formula & space group & case & theory & remark & result \\
\hline
reaction Ru(C2H5)Cp(CO)2* → Ru(C2H4)Cp(CO)2* + H* on Ru(10-15) & - & - & harmonic transition-state theory on r²SCAN+rVV10//rev-vdW-DF2 & the same calculation in rev-vdW-DF2 missed its lab check on barriers & 200 °C forward rate constant, log10(k/s⁻¹) 1.0; 300 °C forward rate constant, log10(k/s⁻¹) 3.0; 400 °C forward rate constant, log10(k/s⁻¹) 4.4; base-10 logarithm of the per-site reverse rate constant in s⁻¹ at 300 °C and unit coverages -14.5; log10 of the reactive sticking probability at 300 °C 0.0 \\
a-InGaZnO4 (low density, 4.75 g/cc) & - & Zn atom (bonded to 4 O at 1.90 to 2.17 Å), defect-free, quenched sample 2 & r²SCAN with semicore states & such values missed their lab check; a learned potential made the glass & ⁶⁷Zn NMR quadrupolar coupling parameter C_Q 24.1 MHz \\
monoclinic HfO2 & P21/c & interstitial O, charge 0, on the O site with 3 Hf at 2.04 to 2.14 Å & r2SCAN & such values missed their lab check, which had only other elements; the frozen core may make Hf's shifts 10 to 20% too large & Hf 4f XPS binding energy shift from the pristine host (initial-state approximation, one atom 2.2 Å away from the defect center) 0.30 eV; Hf 4f XPS binding energy shift from the pristine host (initial-state approximation, one atom 2.3 Å away from the defect center) 0.20 eV; Hf 4f XPS binding energy shift from the pristine host (initial-state approximation, one atom 2.5 Å away from the defect center) 0.26 eV; average change in hafnium 4f binding energy from its perfect-crystal value for 2 atoms 3.1 Å from the defect center (initial-state approximation) 0.04 eV; Hf 4f XPS binding energy shift from the pristine host (initial-state approximation, one atom 3.3 Å away from the defect center) 0.03 eV \\
fluorinated hexagonal wurtzite (P6_3mc) ZnO(10-10) with 11.9 F/nm² & - & reaction Zn* + 2 F* + 2 NMe3(g) → Zn vacancy + ZnF2(NMe3)2(g) at a top Zn atom (originally bonded to 4 F and 1 O), 1.34 nm² cell & ωB97M-V//r²SCAN+rVV10 & not checked against measurements; the surface is metastable, as it has a lower form & total reaction energy per atom removed 0.55 eV \\
otherwise H-covered Si(001) with a (2×1) reconstruction & - & reaction SiH3Cl(g) → SiH3* + Cl* (dissociative adsorption) at the two atoms of one dimer (bare Si and bare Si), 2.36 nm² cell & transition-state theory on r²SCAN+rVV10 & this method missed its lab check on barriers & lg(r/s⁻¹) per free surface site, gas → TS, 1 Torr, 400 °C 3.2; lg(r/s⁻¹) per free surface site, gas → TS, 1 Torr, 600 °C 3.0; lg(r/s⁻¹) per free surface site, gas → TS, 1 Torr, 800 °C 2.8; lg(r/s⁻¹) per free surface site, gas → TS, 1 Torr, 1000 °C 2.8; log10 of the rate constant in s⁻¹ from the adsorbed state at 400 °C 11.3; log10 of the rate constant in s⁻¹ from the adsorbed state at 600 °C 11.5 \\
second intermediate in the aqueous cleavage of the Si-N bond of SiH2(NH2)-NHSiH3 (a cluster model of hydrogen-rich nitride or polysilazane) by F⁻ & - & 3 further explicit waters, etchant at 1 mol/L, associative path; at this point: adduct & B3LYP-D4/C-PCM & - & Si–N distance to the leaving group 1.736 Å; silicon–fluorine distance in the new bond 1.745 Å; entering group–reaction centre–leaving group bond angle 91 ° \\
pristine Mo(110) & - & reaction Ru(EtCp)2 → C14H17Ru* + H* (by C-H scission; Ru(EtCp)2 = bis(ethylcyclopentadienyl)ruthenium) at a full inhibitor layer of trimethoxy(propyl)silane (bound by Si(nPr)(OMe)3 → SiC5H13O2* + CH2O* + ½ H2; 2.0 per nm²), 1.54 nm² cell, gas at 10 Pa & transition-state theory on rev-vdW-DF2//r²SCAN+rVV10 & not checked against measurements; an unconfirmed saddle; with estimated vibrations & Arrhenius activation energy of the reaction from the adsorbed state at 250 °C 0.81 eV; log10 of the surface reaction rate constant relative to the adsorbed state, k in s⁻¹, T = 250 °C 5.1; log10 of the reverse rate constant in s⁻¹ at 250 °C 5.5; log10 γ (γ = reaction probability per collision) at 250 °C -7.6 \\
amorphous SiO2 with 4.1 OH per nm² & - & reaction [CHO2]* + MoO2Cl2 → Cl* + [CHO2]MoO2Cl at a full inhibitor layer of HCOOH (bound by HCOOH + OH* → CHO2* + H2O; 4.1 per nm²), 1.45 nm² cell & HSE06-D3(BJ)//r²SCAN+rVV10 & not checked against measurements; an unconfirmed saddle; one patch of a glass that a learned potential made; the slab has a lower form & apparent activation energy relative to the separated reactants 0.94 eV; energy barrier with respect to the adsorbed state 1.94 eV \\